formula	space group	case	functional	remark	result	observed
ordered GeS₀.₅Se₀.₂₅Te₀.₂₅	Pm, monoclinic	+2% biaxial strain in the (001) plane	rev-vdW-DF2	doubtful	length of lattice vector c 10.78 Å; longest Ge–X distance (X = first-shell neighbor) 2.803 Å; (001) out-of-plane strain -0.982 %	-
PbCdSeTe	R3m	-2.4% biaxial strain in the (10-10) plane	GGA-PBE	-	length of lattice vector c 20.77 Å; crystallographic density D_x 7.610 g/cm^3; mean nearest-neighbour (NN) spacing 2.947 Å; smallest first-neighbour distance of tellurium 2.998 Å; longest Te–X distance (X = first-shell neighbor) 3.284 Å; (101̄0) out-of-plane strain 2.979 %	-
ordered Ge₀.₂₅Si₀.₇₅	P3m1, trigonal	-1% biaxial strain in the (10-10) plane	GGA-PBE	-	length of lattice vector c 6.381 Å; crystallographic density D_x 3.111 g/cm^3; mean nearest-neighbour (NN) spacing 2.373 Å; smallest first-neighbour distance of silicon 2.364 Å; longest Si–X distance (X = first-shell neighbor) 2.422 Å; (101̄0) out-of-plane strain 0.451 %	-
SrPbRu₂O₆	I4̄2m, tetragonal	+2.4% biaxial strain in the (100) plane	GGA-PBE	-	length of lattice vector c 8.265 Å; crystallographic density D_x 7.672 g/cm^3; mean nearest-neighbour (NN) spacing 2.138 Å; smallest first-neighbour distance of strontium 2.606 Å; longest Sr–X distance (X = first-shell neighbor) 2.852 Å; (100) out-of-plane strain -2.288 %	-
ordered In₀.₂₅Ga₀.₂₅Al₀.₅N	P4̄2m, tetragonal	+2% uniaxial strain along [100]	GGA-PBE	-	length of lattice vector c 4.560 Å; crystallographic density D_x 5.005 g/cm^3; mean nearest-neighbour (NN) spacing 1.964 Å; smallest first-neighbour distance of gallium 1.997 Å; longest Ga–X distance (X = first-shell neighbor) 1.997 Å; mean transverse strain ε_trans -0.686 %	-
Mo3TlTe3	P63/m	-0.75% uniaxial strain along [11-20]	GGA-PBEsol	-	length of lattice vector c 4.563 Å; crystallographic density D_x 8.373 g/cm^3; mean nearest-neighbour (NN) spacing 2.827 Å; smallest first-neighbour distance of molybdenum 2.638 Å; longest Mo–X distance (X = first-shell neighbor) 2.847 Å; mean transverse strain ε_trans 0.197 %	unstrained Mo3TlTe3 (P63/m): c = 4.594 Å
α-Si₃N₄	-	-0.8% biaxial strain in the (10-10) plane	GGA-PBE	-	length of lattice vector c 5.615 Å; crystallographic density D_x 3.151 g/cm^3; mean nearest-neighbour (NN) spacing 1.733 Å; smallest first-neighbour distance of silicon 1.725 Å; longest Si–X distance (X = first-shell neighbor) 1.755 Å; (101̄0) out-of-plane strain 0.513 %	unstrained Si3N4 (α hexagonal, P31c): density 3.18 g/cm³ (theoretical density); unstrained Si3N4 (α, P31c): a = 7.752, c = 5.62 Å (wool, X-ray diffraction)
ScBi2SbTe6	R3m	-1.2% biaxial strain in the (0001) plane	PBE+D3(BJ)	-	length of lattice vector c 61.29 Å; crystallographic density D_x 7.126 g/cm^3; mean nearest-neighbour (NN) spacing 2.999 Å; smallest first-neighbour distance of antimony 2.972 Å; longest Sb–X distance (X = first-shell neighbor) 3.168 Å; (0001) out-of-plane strain 1.127 %	-
KFeF3	P4/mmm	-	r²SCAN	doubtful	length of lattice vector c 4.121 Å	-
Cu₄GaVO₈	I4̄m2, tetragonal	-	GGA-PBEsol	doubtful	length of lattice vector c 9.904 Å	-
BeCl2	P-3m1	-0.8% uniaxial strain along [1-100]	PBE+D3(BJ)	doubtful	length of lattice vector c 5.758 Å	-
delta′-NbN	-	-3% biaxial strain in the (10-10) plane	GGA-PBEsol	-	length of lattice vector c 5.341 Å; crystallographic density D_x 8.860 g/cm^3; mean nearest-neighbour (NN) spacing 2.154 Å; smallest first-neighbour distance of nitrogen 2.154 Å; longest N–X distance (X = first-shell neighbor) 2.179 Å; (101̄0) out-of-plane strain 2.138 %	unstrained NbN (hexagonal, P63/mmc): a = 2.968, c = 5.548 Å; unstrained NbN (δ, cubic, B1 (rock-salt), Fm-3m): density 8.47 g/cm³ (calculated from X-ray lattice constants)
Ag₄C₂N₃F₃	P6̄2m, hexagonal	-	PBE+D3(BJ)	doubtful	length of lattice vector c 8.203 Å	-
β-quartz GeO₂	-	-	GGA-PBEsol	doubtful	length of lattice vector c 5.897 Å; mean nearest-neighbour (NN) spacing 1.736 Å; smallest first-neighbour distance of oxygen 1.736 Å; longest O–X distance (X = first-shell neighbor) 1.736 Å	-
NaLa2FeO6	R-3	-1% biaxial strain in the (11-20) plane	GGA-PBEsol	-	length of lattice vector c 12.88 Å; crystallographic density D_x 6.286 g/cm^3; mean nearest-neighbour (NN) spacing 1.980 Å; smallest first-neighbour distance of sodium 2.171 Å; longest Na–X distance (X = first-shell neighbor) 2.198 Å; (112̄0) out-of-plane strain 0.811 %	-
ordered Cd₀.₅Zn₀.₅S	P6₃mc, hexagonal	-2% biaxial strain in the (10-10) plane	GGA-PBEsol	-	length of lattice vector c 12.80 Å; crystallographic density D_x 4.670 g/cm^3; mean nearest-neighbour (NN) spacing 2.355 Å; smallest first-neighbour distance of sulfur 2.296 Å; longest S–X distance (X = first-shell neighbor) 2.489 Å; (101̄0) out-of-plane strain 2.109 %	-